First-principles data

carbon-doped AlSb (F-43m) with a dopant concentration of 2.7×10²⁰ atoms/cm³ (1.56% of the antimony replaced), neutral dopants in a periodic supercell, lattice constants fixed at the undoped r2SCAN+rVV10 values, without SOC
functional: LAK on r2SCAN geometries
remark: the same calculation in HSE06 missed its lab check
calculated carrier-induced bandgap shift at matched hole density (undoped host, uniform neutralising background): 0.007 eV
hole optical mass in the jellium-doped pure host at equal carrier density: 0.406 m_0
unscreened intraband plasma energy ħω_p of the undoped host cell charged with an equal number of holes in jellium: 0.954 eV